Calculated properties

Calculations on an iridium interstitial in wurtzite gallium nitride (P63mc) (charge 0, spin 1/2, about Cs symmetry, nucleus: Ga with 4 N at 1.91 to 2.06 Å and 1 Ir at 2.43 Å, 2.43 Å from the atom with the most spin, mean of 2 alike) with r2SCAN on HSE06 geometries (remark: the isotropic part lacks core polarization; in a test radical the isotropic part was over 25% off the all-electron value) yield an isotropic hyperfine parameter a(⁶⁹Ga) of -91.3 MHz and an anisotropic part (A∥ − a_iso)/2 of the ⁶⁹Ga hyperfine interaction of 4.70 MHz.
Calculations on a substitutional beryllium impurity at the gallium site in beta-gallium oxide (charge +1, spin 1, on the Ga site with 4 O at a mean 1.84 Å, about C1 symmetry, nucleus: Ga with 6 O at 1.92 to 2.15 Å, 2.15 Å from the atom with the most spin, mean of 2 alike) with DD-PBE0 on HSE06 geometries (remark: a lower, rearranged state exists; the isotropic part lacks core polarization) yield an isotropic hyperfine parameter a(⁶⁹Ga) of -18.7 MHz and an anisotropic part (A∥ − a_iso)/2 of the ⁶⁹Ga hyperfine interaction of -0.24 MHz.
With r2SCAN on HSE06 geometries, we obtain for a substitutional zirconium impurity at the gallium site in zinc-blende gallium arsenide (F-43m) (charge 0, spin 1/2, about D2 symmetry, nucleus: Ga with 4 As at 2.44 to 2.46 Å, 4.05 Å from the atom with the most spin, mean of 4 alike) (remark: another electronic state than HSE06's; the isotropic part lacks core polarization; in a test radical the isotropic part was over 25% off the all-electron value) an isotropic hyperfine parameter a(⁶⁹Ga) of 5.84 MHz and an anisotropic part (A∥ − a_iso)/2 of the ⁶⁹Ga hyperfine interaction of -0.27 MHz.